Simulation summary

thermal ALD Ir on Ir(111), pulse sequence Ir(CH2CHCH2)(CO)3 → HI → H2, doses: 10 Pa for 2 s then 100 Pa for 10 s then 100 Pa for 10 s, with 5 s purges / a mean-field microkinetic model on RPBE//rev-vdW-DF2 (worse than guessing on published processes) (remark: this model missed its lab check; the model has no sink for the precursor's carbon, so any that stays limits growth; unlimited, CVD-like growth from an endless supply of gas, with solid C favoured) / net Ir growth per cycle at 200 °C: 1.4 atoms/nm² / net Ir growth per cycle at 300 °C: 41 atoms/nm² / net Ir growth per cycle at 400 °C: 1900 atoms/nm²